clean (010)-oriented NiSi surface (Pnma convention, b shorter than a and c), Cl atom (bonded to Sn, and to Si of the surface; one of 2 alike) of intact adsorbed SnCl4, 0.89 nm⁻² coverage by r2SCAN+rVV10 (remark: the thin slab distorts; the surface is metastable, as it has a lower form; partly dissociated, with a bond stretched by over 18%; at best metastable, as a reacted form is lower) => Cl-Sn bond distance 2.80 Å, Cl–Si(surf) bond length 2.20 Å, height above the topmost non-hydrogen atom of the adsorbate-free surface 2.1 Å